Calculated properties

| formula | system | theory | remark | result |
|---|---|---|---|---|
| a-InGaZnO (In:Ga:Zn = 1:1:2) | O atom (bonded to 2 In and 2 Zn at 1.88 to 2.41 Å), defect-free, quenched sample 5 | LAK on r2SCAN geometries | such values missed their lab check; a learned potential made the glass | ¹⁷O quadrupolar coupling constant C_Q -2.21 MHz |
| bare CoSi2(111), ending in a Si-Co-Si trilayer | surface Si atom (bonded to 3 Co and 3 Si, and to O of the adsorbate; 0.1 Å below the adsorbate-free surface's top heavy atom) beside intact adsorbed SiMe3(OH), coverage 0.91 per nm² | RPBE ΔSCF on r2SCAN+rVV10 geometries | its lab check passed, but had no case like this | Si 2p3/2 binding energy (referenced to the Fermi level, calibrated to one measured line) 99.76 eV; Si 2p3/2 CLS relative to the substrate component 0.27 eV |
| fivefold site on the (01-12) surface of GaF3 | reaction Ga(Me2amd)* + F* + H(Me2amd)(g) → Ga(Me2amd)2* + HF(g) (Me2amd = N,N'-dimethylacetamidinate) at a top Ga atom (originally bonded to 5 F), 2.01 nm² cell | RPBE//r2SCAN+rVV10 | not checked against measurements; a state may be metastable | reaction energy of the ligand's uptake 1.88 eV |
| a-Ga2O3 | O vacancy (charge +1; the missing O was bonded to 3 Ga; nearest metals Ga at 1.9 Å, Ga at 2.2 Å, Ga at 2.3 Å, Ga at 3.3 Å and Ga at 3.4 Å) | LAK on r2SCAN geometries | not checked against measurements; a learned potential made the glass; this form is never the stable one in HSE06 | standard deviation σ of the entire In, Ga and H hyperfine pattern in ESR 128.0 mT; standard deviation of the full EPR spectrum due to In, Ga and H hyperfine splittings excluding the largest-contributing nucleus 2.7 mT; spin delocalization (participation ratio, fraction of the ~180-atom cell) 0.022 |